Within vdW-DF2, MgLa3O (#221) is found to have a density of states within about 0.4 eV of the Fermi level of 0.931 states/eV per atom. Within HISS, the (010) surface plane of europous iodide (#14) (8.1 Å film) is found to have an ionization energy of 5.27 eV. Neutral antisite Sn on the Se sublattice (site 2 of 2) in CdSn5Se6 (#12) (36-atom cell) was studied in DFT-r2SCAN, where its mean outward shift of the defect site's first shell of neighbours equals 0.007 Å and its largest shift of a host atom equals 0.203 Å. Ca2PdCuAl4 (#38) was studied in DFT-PBEsol, where its density of states within about 0.2 eV of the Fermi level equals 0.405 states/eV per atom, its shear modulus (Hill average) equals 41.88 GPa, its Young's modulus (Hill average) equals 103.0 GPa, its Poisson's ratio (Hill average) equals 0.230, its longitudinal speed of sound in a polycrystal equals 5.515 km/s and its transverse speed of sound in a polycrystal equals 3.268 km/s. Within HSE12, an atomically thin sheet of orthorhombic copper metagermanate (#51) (1 layer) (remark: not the ground state) is found to have a magnetic moment of 0.20 μB per atom. Within DFT-r2SCAN, Si4CGe3 (#115) is found to have a lattice constant a of 3.700 Å and a lattice constant c of 10.58 Å. Within DFT-r2SCAN, Fr2MgF4 (#139) is found to have a formation energy of -3.28 eV per atom. Within DFT-PBEsol, neutral antisite Sn on the S sublattice in Pb3SnSSe3 (#38) (32-atom cell, from the pure elements) is found to have a formation energy of 2.27 eV. Within AM05, the (10-10) surface of V2ZnN (P63/mmc) (7.4 Å film) is found to have a density of states within about 0.2 eV of the Fermi level of 0.827 states/eV per atom. Within DFT-r2SCAN, the (001) surface plane of Pd5S2 (#15) (5.3 Å film) is found to have a surface energy of 0.77 J/m². The (001) surface of AgInBi (Immm) (11.7 Å film) was studied in r²SCAN+SOC (remark: doubtful), where its density of states within about 0.2 eV of the Fermi level equals 0.422 states/eV per atom. Neutral antisite Hf on the Nb sublattice in TiHf2NbC4 (#160) (32-atom cell) was studied in DFT-PBEsol, where its density of states within about 0.4 eV of the Fermi level equals 0.215 states/eV per atom. Neutral antisite Sb on the P sublattice in GaAl2PSb2 (#8) (30-atom cell) was studied in DFT-r2SCAN, where its mean outward shift of the defect site's first shell of neighbours equals 0.211 Å and its largest shift of a host atom equals 0.216 Å. A neutral Ir vacancy in SrIr2In9 (#191) (36-atom cell) was studied in DFT-r2SCAN, where its density of states within about 0.4 eV of the Fermi level equals 0.316 states/eV per atom. Zr2RhAu6 (#12) was studied in DFT-PBEsol, where its bulk modulus equals 173 GPa. Cs2ThI4Br2 (#139) was studied in DFT-PBEsol, where its electron effective mass equals 0.91 electron masses. Within HSEsol, the (100) surface plane of SrLa4Te5 (#139) (9.1 Å film) is found to have a theoretical band gap of 0.00 eV. Within BEEF-vdW, a film with its surfaces parallel to the (100) planes of Ba2In3Bi2 (about 12 Å thick (on the ordered crystal's own axes), with Sb for the outermost Bi) is found to have a work function of 3.54 eV. hexagonal barium metatitanate was studied in DFT-r2SCAN, where its lattice constant a equals 5.731 Å and its lattice constant c equals 13.97 Å. Experiment gives it a = 5.735, c = 14.05 Å (hexagonal). Within TASK, the (101) surface plane of palladium monosulfide (#131) (15.1 Å film) is found to have an electron affinity of 5.27 eV. In substituting for Hg in CsRbCdHgSb2 (P3m1) (1 in 4) was studied in DFT-PBEsol (remark: doubtful), where its net spin moment of the cell equals 0.439 μB and its largest spin moment on one atom equals 0.044 μB. A film with its surfaces parallel to the (101) planes of RhAuIn4 (about 7 Å thick ({111} on the underlying cubic axes), with Ga for the outermost In) was studied in DFT-r2SCAN, where its work function equals 4.24 eV. A substitutional Mn impurity at the Ni site in nickel bismuthide (#63) (1 in 12) was studied in BEEF-vdW, where its density of states within about 0.4 eV of the Fermi level equals 0.657 states/eV per atom, its spin polarisation near the Fermi level equals -7.31 %, its net spin moment of the cell equals 4.05 μB and its largest spin moment on one atom equals 3.568 μB. Within v2-sregTM, V3W3N4 (#99) is found to have a density of states within about 0.4 eV of the Fermi level of 0.488 states/eV per atom.